Calculated properties

Compound & System & Functional & Remark & Result \\
\hline
gas-phase reaction Cu(hfac)2 → Cu(hfac) + hfac & hfac: hexafluoroacetylacetonate & rev-vdW-DF2//PBE0-D3(BJ) & not checked against measurements & reaction enthalpy at 298 K 306.6 kJ/mol \\
wurtzite CdS & substitutional phosphorus impurity at the sulfur site & HSE06 & - & distance from the P atom to its nearest neighbour, S (charge +3) 2.17 Å; displacement of the P atom from the lattice site (charge +3) 2.22 Å; distance from the P atom to its nearest neighbour, S (charge +1) 2.20 Å; displacement of the P atom from the lattice site (charge +1) 0.92 Å; distance from the P atom to its nearest neighbour, Cd (charge 0) 2.50 Å; displacement of the P atom from the lattice site (charge 0) 0.07 Å \\
α-quartz SiO$_{2}$ & substitutional gold impurity at the silicon site, charge 0, spin 1/2, about C1 symmetry & DD-PBE0 on HSE06 geometries & - & net spin on all the Au atoms 0.27 electrons; net spin on all the O atoms 0.74 electrons; net spin on all the Si atoms -0.01 electrons \\
a-Al$_{2}$O$_{3}$ with a surface fluorine concentration of 7.2 at./nm² & etch step *AlF2 + *O + HF(g) + H2O(g) → *AlF2-F + *O-H + H2O(g) (HF splitting its H-F bond over AlF2 and O, with H2O as the proton's relay), at a site with one Al that starts bonded to F at 1.65, F at 1.72, O at 1.79 and O at 1.82 Å, 1.11 nm² cell & rev-vdW-DF2//r2SCAN+rVV10 & not checked against measurements; one patch of a glass that a learned potential made; one site of one small amorphous model; the surface is metastable, as it has a lower form & co-adsorption energy of both molecules before reaction (negative if bound) -2.10 eV \\